Computed values

[r2SCAN meta-GGA] MoB2 [I41/amd]: net magnetic moment = 0.00 μB/atom